Formula  Symmetry  System  Theory  Remark  Result  expt.
A15 AuTa₃  Pm3̄n, cubic  -  SG4  -  calculated band-gap energy 0.0 eV  band gap 0 eV (A15, a metal, no gap)
gamma-H₄NBr  P4/nmm, tetragonal  -  HSE06+D3  -  incompressibility 15 GPa  H4NBr (solid, Pm-3m): bulk modulus 16.6 GPa (single crystal, 300 K, from single-crystal elastic constants, cubic)
Fe2Co3Pt4  C2/m  -  PET-OMat-S (machine-learned potential)  -  incompressibility 178 GPa  -
cubic Zn₂PtCo  Fm3̄m, cubic  -  PET-OMat-S (machine-learned potential)  -  longitudinal sound velocity v_l (polycrystalline) 4.441 km s⁻¹; speed of sound (shear waves, polycrystal) 2.094 km s⁻¹; Debye temperature Θ_D from the average sound velocity 295.9 K  -
trigonal W₂Nb₃Ta₃C₄  P3m1, trigonal  Pb dopant on a Ta site (Pb_Ta) (site 2 of 3), 1 in 12  r²SCAN+SOC  -  N(E) within ~0.4 eV of E_F 0.349 states/eV per atom  -
trigonal Al₂Ta₅ZrC₄  P3̄m1, trigonal  Nb dopant on a Ta site (Nb_Ta) (site 3 of 3), 1 in 20  DFT (PBEsol)  -  ΔE_sub 0.1 eV  -
GaAuZr  -  (110)-oriented film, about 13 Å thick, with Al for the outermost Ga  hybrid DFT (HSE06)  doubtful: this k-mesh is coarse for a metal  electron work function 4.0 eV  -
NiCl2  P63mc  Sb substituting for Ni, 1 in 18  rVV10  -  total magnetization of the cell 33 μ_B; highest spin moment of any atom 1.486 μ_B  -
monoclinic BaAs₂P  C2/m, monoclinic  Si dopant on a P site (Si_P), 1 in 8  rev-vdW-DF2  doubtful: it includes the strain energy of another functional's geometry  ΔE_sub 0.8 eV  -
(1 1 0)-oriented tetragonal ordered LaIn₀.₅Ga₀.₅ surface  P4/mmm, tetragonal  5.4 Å film  PET-OMat-S (machine-learned potential)  -  E_surf 0.7 J/m^2  -
CoAu2CuSn4  P3m1  neutral Cu-on-Au antisite (next to 1 Au, 1 Cu and 6 Sn), 32-atom cell, from the pure elements  r²SCAN+SOC  doubtful: it includes the strain energy of another functional's geometry  E_form 0.4 eV  -
orthorhombic Al₄CuRu₄Nb  Amm2, orthorhombic  -  DFT (r2SCAN)  -  cell volume per atom 14 Å³ per atom  -
(112̄0)-oriented rhombohedral GaTi₂C surface  R3̄m, rhombohedral  7.6 Å film  r²SCAN+SOC  -  N(E) within ~0.2 eV of E_F 0.648 states/eV per atom  -
LaYFe2CSi2  Cm  -  OFR2  -  N(E) within ~0.4 eV of E_F 0.510 states/eV per atom  -
tetragonal CuPt₈  I4/mmm, tetragonal  neutral interstitial H (Hᵢ), 27-atom cell  SG4  -  N(E) within ~0.4 eV of E_F 1.240 states/eV per atom  -
cubic AlCr  Fd3̄m, cubic  neutral Cr-site vacancy (V_Cr), 32-atom cell  hybrid DFT (HSE06)  doubtful: the moment doesn't fit the electron count, so bands are partly filled on this k-mesh  calculated HOMO-LUMO gap 0.000 eV; total magnetization of the cell 5 μ_B; highest spin moment of any atom 3.499 μ_B  -
InMnVF6  P312  (11-20) surface, 5.5 Å film  r²SCAN+rVV10  -  highest spin moment of any atom 4.295 μ_B  -
(101̄1)-oriented rhombohedral In₃Mg₂ surface  R3̄m, rhombohedral  11.5 Å film  HISS  doubtful: it includes the strain energy of another functional's geometry  E_surf 0.6 J/m^2  -
orthorhombic InPd₄Sr₂As₃  C222, orthorhombic  -  DFT (r2SCAN)  -  lattice constant a 6.199 angstrom; length of lattice vector b 6.200 angstrom; length of lattice vector c 10.71 angstrom  -
CuCrS2  R3m  (11-20) surface, 3.5 Å film  DFT (r2SCAN)  -  electron work function 5.0 eV  -
hexagonal MoNb₂N₃  P6̄m2, hexagonal  C dopant on a N site (C_N) (site 2 of 3), 1 in 24  hybrid DFT (HSE06)  -  N(E) within ~0.4 eV of E_F 0.294 states/eV per atom  -
RuAl2  I4/mmm  Pb substituting for Ru, 1 in 16  r²SCAN+rVV10  -  ΔE_sub 5.9 eV  -
(1 1 0)-oriented tetragonal VTiTa₃C₅ surface  I4mm, tetragonal  4.4 Å film  hybrid DFT (HSE06)  doubtful: it includes the strain energy of another functional's geometry  E_surf 1.8 J/m^2  -
LiLaGe2  Pnma  As substituting for Ge (4-fold site), 1 in 16  DFT (PBEsol)  -  ΔE_sub -0.3 eV  -